Simulation summary

[DFT-r2SCAN] amorphous InGaZnO4 (cooled at 270 K/ps), O atom (bonded to 3 In and 1 Zn; 2.56 Å from the defect) at an O vacancy holding two H (charge +2; as one H on metal and a hydroxyl; the missing O was bonded to 1 In, 1 Ga and 2 Zn; nearest metals Ga at 1.8 Å, Zn at 2.1 Å, In at 2.3 Å, Zn at 2.5 Å and Zn at 3.3 Å) (remark: not checked against measurements; a learned potential made the glass; without the cell's charged background, about 0.2 eV higher per unit of positive charge; with the core hole its sign may differ): initial-state chemical shift of the O 1s binding energy from its mean in the defect-free film = 0.40 eV, O 1s binding energy shift in the initial-state approximation, relative to the same atom without the defect = 0.17 eV
[DFT-r2SCAN] amorphous In-Ga-Zn-O (In:Ga:Zn = 1:1:2), O atom (of a hydroxyl; neighbours Zn at 1.98 Å (which has 5 O), Zn at 2.05 Å (4 O), In at 2.33 Å (6 O); H at 1.002 Å; 1.0 Å from the defect) at interstitial H (charge +1; as a hydroxyl; nearest metals Zn at 2.2 Å, Zn at 2.4 Å, Zn at 2.5 Å, Ga at 2.5 Å and In at 2.7 Å) (remark: not checked against measurements; a learned potential made the glass; without the cell's charged background, about 0.2 eV higher per unit of positive charge; with the core hole its sign may differ): initial-state chemical shift of the O 1s binding energy from its mean in the defect-free film = 0.78 eV, O 1s binding energy shift in the initial-state approximation, relative to the same atom without the defect = 1.15 eV
[DFT-r2SCAN] amorphous In-Ga-Zn-O (In:Ga:Zn = 4:2:3), O atom (bonded to 3 In; to 4 In without the defect; 2.94 Å from the defect) at an O vacancy holding two H (charge +2; as one H on metal and a hydroxyl; the missing O was bonded to 3 In; nearest metals In at 2.1 Å, In at 2.5 Å, Zn at 2.8 Å, In at 2.9 Å and Zn at 3.4 Å) (remark: not checked against measurements; a learned potential made the glass; without the cell's charged background, about 0.2 eV higher per unit of positive charge; with the core hole its sign may differ): initial-state chemical shift of the O 1s binding energy from its mean in the defect-free film = -0.12 eV, O 1s binding energy shift in the initial-state approximation, relative to the same atom without the defect = -0.48 eV
[DFT-r2SCAN] indium gallium oxide (amorphous, 3 In per 1 Ga), O atom (bonded to 3 In and 1 Ga; 2.81 Å from the defect) at an O vacancy holding one H (charge -1; as H on metal; the missing O was bonded to 3 In and 1 Ga; nearest metals In at 2.0 Å, Ga at 2.1 Å, In at 2.5 Å, In at 3.3 Å and In at 3.6 Å) (remark: not checked against measurements; a learned potential made the glass; it may ionize in a larger cell; metals trap two of the electrons, and in HSE06 such forms are almost never as stable as charge +1; includes a lasting rearrangement of the glass; without the cell's charged background, about 0.2 eV higher per unit of positive charge; with the core hole its sign may differ): initial-state chemical shift of the O 1s binding energy from its mean in the defect-free film = 0.20 eV, O 1s binding energy shift in the initial-state approximation, relative to the same atom without the defect = 0.44 eV